DFT results

compound	case	method	WBI(Y–O_leaving)	IAO atomic charge at the Y centre [e]	leaving-oxygen IAO charge [e]
Y2O3 cluster model YCl2(H2O)-OY(OH)2(H2O) in the intermediate state of its Y–O bond-breaking reaction with HCl in water	3 further explicit waters, etchant at 1 mol/L, its parts already together, a path on which the metal first binds the new group; at this point: with the bond whole and a new group other than water on the metal	ωB97M-V/SMD//B3LYP-D4	0.42	1.09	-0.82